Computed values

We ran HSE06 hybrid DFT on La<sub>B</sub> in c-boron arsenide and found that its shortest La–As bond length, q = +1 is 2.60 Å, its displacement of La from the lattice site in charge state +1 is 0.93 Å, its shortest La–As bond length, q = 0 is 2.65 Å and its displacement of La from the lattice site in charge state 0 is 0.92 Å.
When La<sub>Al</sub> in cubic ordered In<sub>0.75</sub>Al<sub>0.25</sub>As (No. 215) (ordered phase of the alloy) is calculated with HSE06 hybrid DFT, the shortest La–As bond length, q = 0 is 2.86 Å and the displacement of La from the lattice site in charge state 0 is 0.08 Å.